Relaxed structures from a DFT study of interstitial H near the interface of GeO2 on Ge(110)

They can include metastable forms and reference structures, such as a clean host or a free molecule. Learned potentials proposed many of the starting structures, and made any amorphous part.

A periodic cell (Ge254H9O142, net moment 1 μB), relaxed in HSE06:
405
Lattice="11.3532 12.0419 0 -11.3532 12.0419 0 -0.2367 0.3268 27.2834" pbc="T T T"
Ge -8.819 9.999 0.732
Ge -8.604 14.137 0.713
Ge 2.739 14.132 0.686
Ge 2.596 18.198 0.738
Ge -2.884 6.13 0.753
Ge 2.613 6.166 0.78
Ge -2.968 10.11 0.807
Ge 2.641 10.076 0.84
Ge 8.374 10.09 0.816
Ge 1.311 4.075 0.887
Ge -10.047 12.16 0.851
Ge -4.274 12.166 0.904
Ge 1.302 12.154 0.875
Ge 7.088 12.158 0.926
Ge 7.254 16.028 0.884
Ge 1.296 16.12 0.854
Ge -2.909 18.138 0.858
Ge 1.009 20.06 0.89
Ge -2.733 14.02 0.981
Ge 8.645 13.998 0.985
Ge -4.156 16.042 0.972
Ge -4.313 8.104 1.051
Ge 1.182 8.133 1.06
Ge 7.035 8.08 1.084
Ge 4.209 6.098 2.744
Ge -7.146 14.138 2.731
Ge 4.219 14.158 2.699
Ge 4.203 18.145 2.703
Ge -1.49 6.104 2.832
Ge -7.276 10.06 2.764
Ge -1.554 10.137 2.844
Ge 4.138 10.104 2.841
Ge -5.823 12.077 2.79
Ge 5.563 12.111 2.825
Ge 5.685 16.14 2.799
Ge -1.565 22.174 2.844
Ge -0.023 4.126 2.942
Ge -0.037 12.088 2.933
Ge 11.323 12.072 2.917
Ge -5.699 16.118 2.881
Ge -0.049 16.171 2.92
Ge -1.553 18.125 2.902
Ge -1.36 2.082 2.974
Ge -5.763 8.111 2.985
Ge 5.589 8.115 3.024
Ge -1.387 14.128 2.976
Ge -0.185 20.154 2.989
Ge -0.142 8.14 3.058
Ge 2.816 6.102 4.813
Ge -8.571 10.087 4.85
Ge -4.381 12.111 4.81
Ge 6.996 12.128 4.833
Ge -8.569 14.124 4.772
Ge 2.801 14.141 4.755
Ge 2.812 18.139 4.779
Ge 1.4 4.11 4.908
Ge -2.916 6.097 4.851
Ge -2.933 10.132 4.862
Ge 2.785 10.106 4.884
Ge 8.42 10.13 4.871
Ge -9.964 12.095 4.892
Ge 1.394 12.115 4.899
Ge -2.931 14.116 4.874
Ge 8.441 14.128 4.868
Ge -4.341 16.132 4.913
Ge 7.019 16.14 4.862
Ge 1.392 16.15 4.881
Ge -2.926 18.128 4.933
Ge 1.361 20.133 4.883
Ge -4.332 8.11 4.963
Ge 1.376 8.1 4.953
Ge 7.025 8.105 4.993
Ge -1.481 10.118 6.848
Ge -5.751 12.127 6.833
Ge 5.611 12.134 6.847
Ge -7.174 14.13 6.812
Ge 4.189 14.138 6.803
Ge 4.208 18.15 6.827
Ge -1.476 2.091 6.86
Ge -0.055 4.101 6.884
Ge -1.484 6.101 6.868
Ge 4.211 6.11 6.855
Ge -0.065 8.103 6.919
Ge -7.147 10.101 6.852
Ge 4.211 10.112 6.878
Ge -0.059 12.127 6.875
Ge 11.291 12.119 6.869
Ge -1.484 14.129 6.859
Ge -5.748 16.13 6.901
Ge -0.054 16.137 6.873
Ge 5.617 16.138 6.864
Ge -1.478 18.137 6.914
Ge -0.061 20.139 6.882
Ge -1.481 22.152 6.852
Ge -5.726 8.103 6.964
Ge 5.625 8.108 6.989
Ge -8.584 10.108 8.841
Ge -4.296 12.13 8.807
Ge 7.062 12.13 8.821
Ge -8.597 14.133 8.819
Ge 2.766 14.135 8.815
Ge 2.789 18.149 8.839
Ge 1.358 4.116 8.89
Ge -2.875 6.103 8.905
Ge 2.786 6.111 8.86
Ge 1.353 8.101 8.909
Ge -2.888 10.112 8.86
Ge 2.768 10.112 8.86
Ge 8.466 10.108 8.866
Ge -10.005 12.119 8.872
Ge 1.352 12.125 8.877
Ge -2.881 14.14 8.863
Ge 8.475 14.14 8.861
Ge -4.303 16.142 8.884
Ge 7.052 16.142 8.861
Ge 1.361 16.154 8.879
Ge -2.874 18.143 8.938
Ge 1.356 20.14 8.879
Ge -4.299 8.099 8.962
Ge 7.054 8.098 8.985
Ge -7.119 10.103 10.805
Ge 4.234 10.104 10.821
Ge -5.732 12.122 10.775
Ge 5.625 12.121 10.791
Ge -7.148 14.133 10.795
Ge 4.21 14.132 10.796
Ge -1.444 14.172 10.849
Ge 5.619 16.138 10.841
Ge -1.446 2.128 10.851
Ge -0.046 4.131 10.907
Ge 4.199 6.1 10.88
Ge -0.038 8.112 10.925
Ge -1.465 10.101 10.855
Ge -0.067 12.125 10.88
Ge -5.74 16.139 10.857
Ge -0.038 16.173 10.902
Ge 4.204 18.139 10.859
Ge -0.03 20.151 10.907
Ge -1.463 22.138 10.858
Ge -0.069 24.163 10.877
Ge -1.503 6.118 10.964
Ge -5.719 8.098 10.979
Ge 5.631 8.099 11
Ge -1.496 18.159 10.981
Ge -4.194 12.13 12.667
Ge 7.159 12.128 12.687
Ge -8.445 10.148 12.834
Ge 2.902 10.148 12.846
Ge -9.941 12.084 12.827
Ge 1.412 12.087 12.832
Ge -8.572 14.112 12.784
Ge 2.792 14.111 12.791
Ge -2.892 14.176 12.808
Ge 8.463 14.173 12.815
Ge 1.363 4.077 12.919
Ge 2.786 6.104 12.892
Ge 1.444 8.147 12.893
Ge -2.863 10.078 12.854
Ge 8.491 10.076 12.859
Ge -4.412 16.138 12.907
Ge 1.375 16.121 12.913
Ge 6.941 16.134 12.898
Ge 2.804 18.144 12.879
Ge 1.456 20.185 12.873
Ge -2.98 6.103 12.981
Ge -2.98 18.148 12.989
Ge -4.366 8.143 13.071
Ge 6.985 8.145 13.092
Ge -5.48 12.314 14.671
Ge 5.878 12.299 14.7
Ge -1.484 1.941 14.806
Ge -0.039 8.063 14.836
Ge -1.459 10.04 14.845
Ge -6.982 10.384 14.828
Ge 4.362 10.379 14.841
Ge -0.051 12.012 14.783
Ge -1.481 13.992 14.793
Ge -7.157 14.081 14.768
Ge 4.204 14.073 14.783
Ge -0.029 20.11 14.816
Ge -1.452 22.08 14.842
Ge -0.044 24.051 14.784
Ge -0.146 3.999 14.885
Ge -1.448 6.068 14.916
Ge -0.144 16.048 14.87
Ge -5.922 16.192 14.889
Ge 5.449 16.182 14.896
Ge -1.443 18.119 14.912
Ge 4.155 18.286 14.946
Ge 4.137 6.248 14.954
Ge -5.823 8.263 15.162
Ge 5.518 8.259 15.183
O -4.306 12.428 16.044
H -2.351 10.037 16.087
H 9.015 10.026 16.089
O -8.195 10.709 16.067
O 3.145 10.698 16.079
O 7.045 12.382 16.085
O -8.247 13.675 16.115
O 3.104 13.665 16.121
O 6.725 16.019 16.121
O -4.665 16.052 16.135
O 3.031 6.23 16.345
O -10.555 11.964 16.345
O 0.788 11.966 16.346
O 3.021 18.271 16.312
O 0.85 4.074 16.36
O 0.805 8.1 16.402
O 0.84 16.102 16.353
O 0.823 20.168 16.376
O -2.249 6.305 16.494
O -2.259 18.373 16.481
Ge -8.87 12.164 16.733
Ge 2.473 12.158 16.739
Ge -2.874 13.284 16.656
Ge 8.482 13.252 16.671
O -5.163 8.192 16.821
O 6.139 8.18 16.857
H 6.338 11.436 17.221
H -4.971 11.46 17.158
Ge 2.044 7.299 17.298
Ge 2.052 19.351 17.272
O -5.667 10.914 17.574
O 5.635 10.902 17.642
O -2.123 12.076 17.727
O 9.268 12.065 17.741
O -0.169 1.93 17.782
O -0.218 13.969 17.771
Ge 6.926 15.726 17.824
Ge -4.434 15.759 17.828
Ge 0.297 3.584 17.94
O -3.338 14.429 17.898
O 8.028 14.4 17.911
Ge 0.257 15.619 17.923
O 2.958 20.613 18.042
O 2.928 8.563 18.086
Ge -5.182 9.361 18.148
Ge -2.184 17.864 18.142
Ge -2.173 5.794 18.156
Ge 6.111 9.338 18.195
O -8.596 12.284 18.437
O 2.728 12.277 18.446
O -1.036 4.539 18.49
O -3.742 5.11 18.539
O -1.069 16.589 18.463
O -3.756 17.191 18.539
O 1.338 18.378 18.524
O 1.356 6.326 18.566
O 5.464 15.215 18.62
O -5.862 15.252 18.691
O -3.57 9.287 18.818
O 7.732 9.279 18.844
Ge -0.936 12.759 18.816
Ge 10.461 12.757 18.815
O 1.601 3.622 19.083
O 1.541 15.657 19.082
O -1.838 7.118 19.248
O -1.841 19.183 19.236
O 0.155 11.532 19.397
O 3.843 17.29 19.448
O 0.196 23.571 19.397
O -6.207 9.105 19.53
Ge 2.13 5.18 19.636
O 3.876 5.295 19.55
O 5.1 9.04 19.584
Ge 2.105 17.218 19.586
Ge -7.913 8.911 19.681
Ge 3.387 8.886 19.736
Ge -9.477 11.73 19.829
Ge 1.837 11.719 19.829
Ge -3.058 8.119 19.997
Ge 4.81 15.97 20.046
Ge -3.05 20.173 20.012
Ge -6.497 16.015 20.116
O -1.439 1.627 20.177
O -1.501 13.674 20.166
O -4.394 7.078 20.389
O -8.821 10.22 20.375
O 2.482 10.212 20.391
O -4.363 19.131 20.481
O 3.24 19.661 20.814
O 3.138 7.639 20.916
O 3.702 15.082 21.03
O 6.167 16.415 21.032
O -9.363 12.899 21.113
O 1.975 12.862 21.129
O -7.583 15.114 21.105
O -5.105 16.443 21.098
O 1.514 5.449 21.237
O 1.536 17.524 21.197
O -3.83 12.628 21.295
O 7.542 12.795 21.336
O -2.578 8.932 21.469
O -2.531 21.009 21.455
Ge -4.644 5.905 21.622
O 4.714 12.512 21.636
Ge -2.409 13.594 21.629
Ge 9.028 13.642 21.647
H -3.717 15.439 21.64
O -6.676 12.488 21.659
Ge -4.589 17.986 21.74
Ge -7.98 13.613 21.882
Ge 3.372 13.592 21.855
Ge 2.079 19.008 21.915
Ge 1.969 6.947 21.992
O -2.618 3.246 22.053
O -2.908 15.179 22.105
O 0.736 20.098 22.11
O 0.566 7.952 22.208
O -5.084 10.312 22.227
O 6.349 10.387 22.178
Ge -5.122 12.059 22.309
Ge 6.267 12.13 22.31
O 5.39 6.524 22.644
O -5.958 6.554 22.571
O -3.245 5.743 22.665
Ge 7.777 9.545 22.743
O -3.136 17.83 22.698
Ge -3.621 9.504 22.762
O -1.35 13.043 22.891
O 10.029 13.061 22.943
O 0.15 22.72 23.025
O 0.023 10.58 23.074
Ge -2.684 4.275 23.437
O 2.798 18.583 23.444
O 2.675 6.525 23.532
O -8.427 13.923 23.538
O 2.951 13.852 23.525
Ge 0.403 21.08 23.498
Ge 0.246 8.951 23.595
O -2.805 10.759 23.616
O 8.617 10.772 23.612
Ge -1.272 11.548 23.741
Ge 10.158 11.542 23.744
O 7.234 8.3 23.82
O -4.096 8.268 23.875
O -4.972 12.75 23.907
O 6.415 12.759 23.932
Ge -5.572 7.362 24.048
O -1.069 16.253 24.035
Ge 5.73 7.451 24.069
O -1.12 4.524 24.163
Ge -2.611 17.05 24.176
O 4.637 15.861 24.35
O -1.091 20.564 24.263
O -1.201 8.401 24.44
O -6.769 15.954 24.431
O -6.873 8.41 24.59
O 4.446 8.513 24.593
O 7.497 15.797 24.624
O 1.567 8.768 24.748
O 1.847 16.246 24.738
O 1.651 20.826 24.718
O 1.769 4.247 24.819
Ge -8.272 15.128 24.794
Ge 3.135 15.067 24.765
O -3.89 16.044 24.814
Ge 2.12 19.126 24.937
Ge 2.029 7.083 25.04
H -7.356 12.277 25.03
H 4.027 12.26 25.022
O 0.506 18.403 25.115
O 0.189 2.144 25.186
Ge 0.18 15.896 25.197
Ge 6.001 16.474 25.231
Ge 0.087 3.896 25.252
O -5.237 6.166 25.255
Ge -5.878 12.191 25.306
Ge 5.501 12.189 25.322
O 0.332 14.147 25.28
O -5.325 18.343 25.33
O -0.995 11.708 25.442
O 10.462 11.662 25.445
Ge -5.46 16.608 25.366
O -2.298 18.307 25.414
O 0.441 6.404 25.481
Ge -0.916 19.357 25.515
O -5.373 10.533 25.645
O 6.014 10.534 25.674
Ge -0.911 7.471 25.895
Ge -6.595 9.357 26.041
Ge 4.758 9.395 26.084
Ge -0.516 1.061 26.377
O 3.064 6.771 26.402
Ge -0.518 13.096 26.398
O -8.129 14.343 26.353
O 3.274 14.343 26.354
O 3.053 18.774 26.359
O -2.278 6.569 26.45
O -7.988 10.248 26.584
O 3.38 10.306 26.627
O -5.354 13.061 26.717
O 5.996 13.05 26.747
O 9.333 13.907 26.804
O -1.962 14.008 26.832
O -0.18 16.421 26.84
O -0.228 4.253 26.945
H -2.319 10.391 26.854
H 9.037 10.363 26.87
O 5.793 16.088 26.905
O -5.69 16.202 27.03
O -0.653 20.126 27.065
O -5.951 8.285 27.229
O -0.409 8.548 27.17
O 5.375 8.317 27.278

A periodic cell (Ge254H9O142, charge -1), relaxed in HSE06:
405
Lattice="11.3532 12.0419 0 -11.3532 12.0419 0 -0.2367 0.3268 27.2834" pbc="T T T"
O 5.623 7.952 0.018
Ge -2.689 18.164 0.611
Ge -8.604 14.133 0.723
Ge 2.725 14.141 0.689
Ge 2.584 18.202 0.731
Ge -2.883 6.128 0.761
Ge 2.623 6.167 0.798
Ge -8.808 9.994 0.75
Ge 8.334 10.034 0.838
Ge -2.972 10.125 0.821
Ge 1.27 16.128 0.846
Ge 1.317 4.076 0.892
Ge 2.652 10.072 0.851
Ge 1.304 12.15 0.879
Ge 7.09 12.127 0.935
Ge -10.044 12.153 0.859
Ge -4.259 12.198 0.916
Ge 7.26 16.019 0.891
Ge 1.006 20.071 0.884
Ge 8.638 13.978 0.993
Ge -2.75 14.081 0.993
Ge -4.1 16.17 0.972
Ge 7.075 7.951 1.103
Ge -4.306 8.108 1.06
Ge 1.189 8.132 1.071
Ge -7.139 14.151 2.736
Ge 4.212 14.159 2.701
Ge 4.196 18.146 2.699
Ge -1.486 6.101 2.837
Ge 4.223 6.099 2.759
Ge -7.267 10.07 2.774
Ge -5.819 12.087 2.793
Ge 5.557 12.112 2.829
Ge 5.678 16.141 2.797
Ge -1.573 22.162 2.841
Ge -0.024 4.12 2.945
Ge -1.552 10.139 2.851
Ge 4.143 10.097 2.853
Ge -0.036 12.093 2.939
Ge -5.678 16.119 2.85
Ge -0.084 16.201 2.918
Ge -1.641 18.124 2.857
Ge -0.038 24.101 2.922
Ge -1.36 2.074 2.978
Ge -5.768 8.111 2.986
Ge 5.606 8.12 3.011
Ge -1.386 14.13 2.977
Ge -0.216 20.121 2.979
Ge -0.143 8.14 3.064
Ge 2.814 6.1 4.813
Ge -4.378 12.12 4.812
Ge 6.994 12.122 4.835
Ge -8.571 14.122 4.77
Ge 2.791 14.147 4.756
Ge 2.804 18.14 4.777
Ge 1.399 4.107 4.912
Ge -2.919 6.096 4.853
Ge -8.578 10.082 4.85
Ge -2.937 10.136 4.866
Ge 2.782 10.108 4.888
Ge 8.416 10.12 4.872
Ge -9.967 12.094 4.892
Ge 1.393 12.115 4.904
Ge -2.931 14.127 4.874
Ge 8.437 14.123 4.869
Ge -4.348 16.142 4.905
Ge 7.016 16.138 4.86
Ge 1.378 16.154 4.866
Ge -2.917 18.13 4.937
Ge 1.347 20.13 4.864
Ge -4.333 8.111 4.963
Ge 1.377 8.099 4.958
Ge 7.016 8.096 4.998
Ge -1.483 10.119 6.85
Ge -5.755 12.127 6.831
Ge 5.607 12.134 6.847
Ge -7.178 14.131 6.812
Ge 4.184 14.138 6.801
Ge 4.203 18.15 6.822
Ge -1.48 2.088 6.86
Ge -0.06 4.098 6.885
Ge -1.486 6.1 6.869
Ge 4.209 6.109 6.856
Ge -0.069 8.104 6.92
Ge -7.151 10.101 6.85
Ge 4.208 10.11 6.882
Ge -0.065 12.133 6.877
Ge 11.286 12.114 6.869
Ge -1.488 14.134 6.86
Ge -5.749 16.128 6.894
Ge -0.057 16.141 6.87
Ge 5.612 16.138 6.863
Ge -1.487 18.137 6.92
Ge -0.065 20.135 6.875
Ge -1.487 22.148 6.851
Ge -5.73 8.102 6.962
Ge 5.623 8.109 6.993
Ge -8.587 10.107 8.84
Ge -4.299 12.132 8.805
Ge 7.058 12.127 8.821
Ge -8.602 14.131 8.818
Ge 2.763 14.135 8.815
Ge 2.786 18.149 8.836
Ge 1.354 4.115 8.89
Ge -2.879 6.102 8.905
Ge 2.783 6.11 8.859
Ge 1.35 8.1 8.91
Ge -2.892 10.114 8.86
Ge 2.764 10.114 8.861
Ge 8.462 10.105 8.867
Ge -10.009 12.118 8.871
Ge 1.347 12.126 8.878
Ge -2.885 14.143 8.863
Ge 8.471 14.137 8.861
Ge -4.307 16.144 8.881
Ge 7.049 16.141 8.859
Ge 1.358 16.154 8.876
Ge -2.875 18.143 8.944
Ge 1.352 20.14 8.873
Ge -4.302 8.1 8.96
Ge 7.049 8.096 8.989
Ge -7.123 10.103 10.804
Ge 4.229 10.103 10.822
Ge -5.735 12.122 10.773
Ge 5.622 12.119 10.792
Ge -7.153 14.133 10.794
Ge 4.207 14.131 10.796
Ge -1.448 14.174 10.849
Ge 5.616 16.137 10.841
Ge -1.45 2.126 10.851
Ge -0.05 4.13 10.906
Ge 4.195 6.099 10.88
Ge -0.041 8.112 10.925
Ge -1.467 10.102 10.854
Ge -0.071 12.127 10.88
Ge -5.745 16.139 10.853
Ge -0.04 16.174 10.901
Ge 4.201 18.139 10.857
Ge -0.033 20.149 10.904
Ge -1.468 22.136 10.859
Ge -0.073 24.16 10.876
Ge -1.506 6.118 10.963
Ge -5.722 8.098 10.976
Ge 5.627 8.099 11.004
Ge -1.5 18.159 10.984
Ge -4.197 12.132 12.664
Ge 7.156 12.126 12.688
Ge -8.449 10.147 12.834
Ge 2.898 10.149 12.846
Ge -9.944 12.082 12.825
Ge 1.408 12.088 12.833
Ge -8.577 14.112 12.782
Ge 2.789 14.11 12.791
Ge -2.895 14.178 12.807
Ge 8.461 14.172 12.815
Ge 1.357 4.076 12.919
Ge 2.781 6.102 12.891
Ge 1.441 8.146 12.893
Ge -2.866 10.079 12.852
Ge 8.488 10.074 12.861
Ge -4.417 16.139 12.902
Ge 1.373 16.12 12.912
Ge 6.939 16.133 12.898
Ge 2.802 18.143 12.878
Ge 1.453 20.184 12.87
Ge -2.983 6.102 12.98
Ge -2.984 18.148 12.988
Ge -4.368 8.144 13.067
Ge 6.98 8.144 13.096
Ge -5.484 12.317 14.667
Ge 5.876 12.299 14.701
Ge -1.484 1.939 14.805
Ge -0.042 8.063 14.835
Ge -1.462 10.04 14.843
Ge -6.985 10.386 14.825
Ge 4.356 10.379 14.841
Ge -0.054 12.013 14.785
Ge -1.485 13.994 14.793
Ge -7.163 14.083 14.765
Ge 4.201 14.072 14.783
Ge -0.031 20.106 14.813
Ge -1.454 22.078 14.844
Ge -0.044 24.048 14.784
Ge -0.148 3.998 14.886
Ge -1.451 6.068 14.916
Ge -0.145 16.049 14.869
Ge -5.925 16.191 14.884
Ge 5.446 16.18 14.895
Ge -1.449 18.117 14.906
Ge 4.156 18.288 14.942
Ge 4.129 6.247 14.955
Ge -5.822 8.266 15.157
Ge 5.511 8.258 15.183
O -4.31 12.427 16.04
H -2.352 10.035 16.087
H 9.018 10.022 16.093
O -8.187 10.713 16.075
O 3.134 10.696 16.076
O 7.046 12.384 16.083
O -8.251 13.678 16.115
O 3.105 13.663 16.126
O -4.663 16.041 16.125
O 6.719 16.013 16.124
O 3.023 6.228 16.347
O -10.554 11.959 16.345
O 0.783 11.971 16.35
O 3.024 18.271 16.311
O 0.844 4.071 16.365
O 0.8 8.101 16.403
O 0.836 16.105 16.355
O 0.819 20.162 16.374
O -2.252 6.305 16.495
O -2.272 18.367 16.472
Ge -8.87 12.168 16.735
Ge 2.469 12.157 16.74
Ge -2.879 13.285 16.654
Ge 8.485 13.25 16.671
O -5.153 8.201 16.813
O 6.117 8.177 16.863
H 6.331 11.442 17.212
H -4.968 11.466 17.152
Ge 2.036 7.297 17.299
Ge 2.052 19.349 17.269
O -5.655 10.924 17.589
O 5.621 10.906 17.618
O -2.125 12.077 17.724
O 9.269 12.061 17.741
O -0.168 1.924 17.786
O -0.224 13.974 17.771
Ge 6.923 15.721 17.826
Ge -4.446 15.754 17.821
Ge 0.289 3.579 17.943
O -3.351 14.422 17.901
O 8.03 14.399 17.912
Ge 0.252 15.624 17.925
O 2.957 20.613 18.036
O 2.923 8.559 18.089
Ge -5.171 9.365 18.145
Ge -2.197 17.862 18.134
Ge -2.179 5.792 18.156
Ge 6.096 9.348 18.189
O -8.598 12.293 18.439
O 2.726 12.271 18.448
O -1.049 4.53 18.489
O -3.749 5.11 18.537
O -1.077 16.592 18.46
O -3.766 17.185 18.532
O 1.34 18.375 18.521
O 1.341 6.327 18.566
O 5.466 15.206 18.628
O -5.886 15.253 18.666
O -3.562 9.283 18.818
O 7.722 9.298 18.826
Ge 10.461 12.749 18.818
Ge -0.94 12.761 18.813
O 1.585 3.625 19.095
O 1.533 15.66 19.087
O -1.838 7.112 19.25
O -1.858 19.189 19.217
O 0.151 11.536 19.396
O 3.843 17.28 19.446
O 0.201 23.565 19.397
O 3.858 5.294 19.544
O -6.2 9.097 19.521
Ge 2.113 5.186 19.641
O 5.088 9.069 19.583
Ge 2.105 17.219 19.589
Ge -7.905 8.908 19.674
Ge 3.379 8.889 19.739
Ge -9.472 11.729 19.832
Ge 1.832 11.72 19.833
Ge -3.056 8.115 20.001
Ge -3.067 20.181 19.989
Ge -6.514 16.01 20.099
Ge 4.811 15.964 20.053
O -1.442 1.613 20.18
O -1.508 13.672 20.164
O -4.391 7.074 20.391
O -8.806 10.221 20.37
O 2.462 10.207 20.393
O -4.399 19.151 20.434
O 3.251 19.652 20.799
O 3.138 7.638 20.916
O 3.705 15.076 21.037
O 6.17 16.414 21.035
O -9.361 12.894 21.121
O 1.977 12.862 21.132
O -7.592 15.106 21.094
O -5.117 16.445 21.064
O 1.505 5.46 21.244
O 1.537 17.534 21.198
O -3.835 12.629 21.298
O 7.533 12.812 21.348
O -2.534 21.008 21.43
O -2.575 8.931 21.47
Ge -4.638 5.902 21.628
O 4.716 12.503 21.634
Ge -2.411 13.588 21.631
H -3.715 15.442 21.628
O -6.675 12.487 21.662
Ge 9.027 13.645 21.654
Ge -4.596 17.994 21.691
Ge -7.978 13.612 21.89
Ge 3.377 13.584 21.862
Ge 2.089 19.018 21.913
O -2.603 3.256 22.042
Ge 1.971 6.955 22.001
O -2.906 15.179 22.092
O 0.763 20.13 22.085
O 0.573 7.968 22.216
O -5.081 10.308 22.225
O 6.355 10.383 22.169
Ge -5.123 12.055 22.316
Ge 6.267 12.123 22.321
O 5.406 6.522 22.634
O -5.95 6.555 22.575
O -3.1 17.817 22.567
O -3.235 5.743 22.665
Ge 7.788 9.543 22.73
Ge -3.618 9.502 22.765
O -1.349 13.042 22.89
O 10.028 13.076 22.952
O 0.171 22.751 23.013
O 0.028 10.59 23.096
Ge -2.672 4.273 23.436
O 2.81 18.591 23.437
O 2.679 6.529 23.537
O 2.966 13.837 23.533
O -8.417 13.928 23.545
Ge 0.427 21.107 23.479
Ge 0.253 8.958 23.611
O -2.804 10.763 23.609
O 8.624 10.788 23.575
Ge 10.168 11.549 23.741
O 7.252 8.29 23.796
Ge -1.274 11.554 23.755
O -4.087 8.264 23.875
O -4.971 12.744 23.913
O 6.4 12.741 23.946
O -1.039 16.207 23.97
Ge -2.577 17.028 24.047
Ge -5.563 7.358 24.056
Ge 5.748 7.445 24.064
O -1.109 4.516 24.164
O -1.073 20.599 24.224
O 4.645 15.855 24.35
O -6.751 15.952 24.437
O -1.196 8.407 24.45
O -6.861 8.407 24.596
O 4.468 8.505 24.602
O 7.503 15.789 24.613
O -3.876 16.055 24.701
O 1.852 16.234 24.714
O 1.685 20.849 24.685
O 1.777 4.243 24.82
O 1.579 8.773 24.755
Ge -8.252 15.134 24.805
Ge 3.142 15.062 24.769
Ge 2.123 19.144 24.927
Ge 2.037 7.086 25.05
H 4.023 12.226 25.041
H -7.353 12.271 25.037
O 0.51 18.421 25.073
O 0.194 2.137 25.197
Ge 0.183 15.884 25.169
Ge 6.01 16.464 25.231
O -2.279 18.325 25.22
Ge 0.097 3.888 25.257
O -5.224 6.157 25.254
Ge -5.875 12.186 25.317
Ge 5.497 12.159 25.341
O 0.334 14.135 25.288
Ge -5.414 16.601 25.348
O -5.311 18.34 25.323
O 10.453 11.662 25.444
O 0.445 6.409 25.476
O -1.021 11.72 25.457
Ge -0.918 19.374 25.472
O -5.366 10.527 25.643
O 6.027 10.511 25.691
Ge -0.905 7.471 25.904
Ge -6.586 9.352 26.05
Ge 4.782 9.36 26.114
Ge -0.517 1.053 26.386
O 3.066 6.771 26.412
Ge -0.53 13.105 26.417
O -8.122 14.346 26.362
O 3.275 14.348 26.361
O 3.048 18.784 26.353
O -2.273 6.571 26.458
O -7.975 10.245 26.599
O 3.399 10.279 26.645
O -5.351 13.057 26.722
O 5.991 13.031 26.759
O 9.339 13.912 26.812
O -0.177 16.435 26.802
O -0.22 4.26 26.945
H -2.317 10.389 26.873
H 9.022 10.364 26.906
O -1.962 14.027 26.853
O 5.805 16.078 26.903
O -5.609 16.183 27.009
O -0.578 20.228 26.968
O -5.933 8.275 27.226
O -0.399 8.549 27.175
